With r2SCAN meta-GGA, we obtain for the (0001) surface of ZnMnTi2O6 (space group R3) an E_surf of 0.8 J/m2.
Calculations on the (100) surface of Hg2GeSiP4 (space group I-4) with r2SCAN meta-GGA yield an E_surf of 0.8 J/m2.
Calculations on the (105) surface of SmFe2Ge2 (space group I4/mmm) with r2SCAN meta-GGA yield an E_surf of 1.4 J/m2.
Calculations on an In3 S2 Se2(201) slab (space group C2/m, No. 12) with r2SCAN+rVV10 yield an E_surf of 0.4 J/m2.
Calculations on a Mg4 Ni1 Sr1(001) slab (space group Pmma, No. 51) (spin-unpolarized) with r2SCAN meta-GGA yield an E_surf of 0.7 J/m2.
With r2SCAN meta-GGA, we obtain for a rosiaite-type calcium metaantimonate(2-1-12) slab an E_surf of 1.2 J/m2.
With r2SCAN meta-GGA, we obtain for an Au7 Pd1(211) slab (space group Fm-3m, No. 225) an E_surf of 1.1 J/m2.
Calculations on an As3 Cd2 Sb1 Sn2(111) slab (space group C2, No. 5) with r2SCAN+rVV10 yield an E_surf of 0.6 J/m2.
Calculations on an In1 O9 Ta3(102) slab (space group P21/m, No. 11) with r2SCAN meta-GGA yield an E_surf of 1.0 J/m2.
Calculations on the (111) surface of pyrite-type PbO2 (space group Pa-3) with r2SCAN meta-GGA yield an E_surf of 0.9 J/m2.
Calculations on an Os4 Pa1 Sc3(312) slab (space group P4/mmm, No. 123) with r2SCAN meta-GGA yield an E_surf of 2.2 J/m2.
Calculations on an Al2 Mg1 Te4(101) slab (space group I-4, No. 82) with r2SCAN+rVV10 yield an E_surf of 0.6 J/m2.
With r2SCAN meta-GGA, we obtain for a MnP-type palladium monogermanide(011) slab (space group Pnma, No. 62) an E_surf of 1.0 J/m2.
With r2SCAN+rVV10, we obtain for a Bi5 Se8(111) slab (space group F-43m, No. 216) an E_surf of 0.3 J/m2.
Calculations on a N4 Sn1 Sr4(11-2) slab (space group P21/c, No. 14) with r2SCAN meta-GGA yield an E_surf of 0.9 J/m2.
Calculations on a Ni2 Si2 Zn1(10-10) slab (space group P-3m1, No. 164) (spin-unpolarized) with r2SCAN meta-GGA yield an E_surf of 1.5 J/m2.
Calculations on an O14 Ti11(10-1) slab (space group C2/m, No. 12) with r2SCAN meta-GGA yield an E_surf of 1.1 J/m2.
With r2SCAN+U, we obtain for a lithium nickel phosphate(010) slab (space group Cmcm, No. 63) (remark: may be polar) an E_surf of 2.3 J/m2.
Calculations on a barium superoxide(110) slab (space group C2/c, No. 15) with r2SCAN+rVV10 yield an E_surf of 0.4 J/m2.
With r2SCAN+rVV10, we obtain for a Ca2 Cl1 Cu1 O2(0001) slab (space group R-3m, No. 166) an E_surf of 0.8 J/m2.
Calculations on the (010) surface of Y5AsS4 (space group Immm) with r2SCAN meta-GGA yield an E_surf of 0.7 J/m2.
With r2SCAN+rVV10, we obtain for an Ag2 Ge1 Ra1 S4(010) slab (space group I222, No. 23) (remark: perhaps lowered by a distortion) an E_surf of 0.6 J/m2.
With r2SCAN meta-GGA, we obtain for the (102) surface of B (space group Pnnm) an E_surf of 2.6 J/m2.
Calculations on a Bi2 In2 Se5(01-12) slab (space group P-3m1, No. 164) with r2SCAN+rVV10 yield an E_surf of 0.5 J/m2.